We ran ωB97M-V/C-PCM//B3LYP-D4 on the aqueous cleavage of the Ge-Ge bond of GeH3-GeH3 (a cluster model of germanium) by acid hydrolysis with H3O⁺ (adduct-free direct pathway, 1 M etchant, 3 added explicit waters) (remark: this method missed its lab check) and found that its Gibbs free energy of the reactant complex relative to the separated reactants at 25 °C is 53.2 kJ mol⁻¹, its free energy of activation (ΔG‡) measured from the separate reactants for Ge-Ge bond rupture accompanied by Ge-O bond formation and 2 hydrogen transfers at 25 °C is 200.8 kJ mol⁻¹ and its G_rel of the product complex (25 °C, reference: infinitely separated reactants) is 55.5 kJ mol⁻¹.
When the La_Hf–La_Hf complex in zircon-type HfSiO₄ (charge 0, spin 1, about C1 symmetry, nucleus: Hf with 8 O at 2.03 to 2.30 Å, 2.09 Å from the atom with the most spin) is calculated with PBEsol on HSE06 geometries (remark: the defect's images may have set the spin's place), the spin density integrated over the atom's Voronoi cell is -0.008 electrons.
When a Vac_Sn center in rutile SnO₂ (#136) (total magnetization (μB): 1 for q = -1, 2 for q = -2, metastable minimum for q = -1) is calculated with r2SCAN meta-GGA (remark: may be a broken-symmetry spin state; one charge is never the lowest (negative U); from an extrapolated curve; such barriers missed their lab check, and real ones can be far lower), the classical hole-capture energy barrier from the crossing of the configuration-coordinate curves, initial charge -2 is 0.11 eV.
When the reaction Si-H* + Y(MeCp)3 → Si-Y(MeCp)2* + MeCpH (ligand exchange on a hydrogen-ended surface) on (2×1) dimer reconstruction of silicon (100) bearing one chemisorbed hydrogen atom on each dimer atom (cell area 1.18 nm²) is calculated with HSE06-D3(BJ)//r2SCAN+rVV10 (remark: not checked against measurements), the E_ads before reaction (negative = bound) is -0.79 eV, the final-state energy with the by-product desorbed, referenced to the isolated reactants is 0.58 eV, the net energy change from isolated reactants to isolated products at the most favorable site examined is 0.16 eV, the energy change on going from infinitely separated reactants to surface-bound products, before any desorb is 0.20 eV and the desorption energy of the gas-phase product is 0.37 eV.